At the r²SCAN level, Cu2MgB2O6 [Pnnm] shows an average volume per atom of 9 Å³/atom.
According to r²SCAN, SnSiN2 [Cmce] has an average volume per atom of 15 Å³/atom.
According to r²SCAN, InBi2KO6 [R3] has an average volume per atom of 15 Å³/atom.
According to r²SCAN+rVV10, Bi2BrF7 [Imm2] has an average volume per atom of 15 Å³/atom.